Computed values

1. Ag$_2$CdSiSe$_2$Te$_2$ (Fmm2): SevenNet-0 (machine-learned potential) formation enthalpy -0.3 eV/atom
2. CdGaNO (Pca21): DFT (LDA) (remark: doubtful: it includes the strain energy of another functional's geometry) formation enthalpy -1.0 eV/atom
3. BaMoF$_6$ (R$\bar{3}$): DFT (r2SCAN) formation enthalpy -3.3 eV/atom
4. AuRhGeS$_4$ (Imma): hybrid DFT (HSE06) formation enthalpy -0.4 eV/atom